[r2SCAN+rVV10] O vacancy with 2 La in place of 2 Hf beside it near the interface of amorphous HfO2 on monolayer WS2, in the amorphous HfO2, 1.1 Å away from interface 1 (remark: one site in one model; one charge is only metastable; a nearby site is lower; a lower state of another sort isn't counted; involves a charge at which the stack's own anions bond to each other; the same calculation in HSE06 missed its lab check): ε(+2/0) − E_VBM (monolayer WS2) = -0.26 eV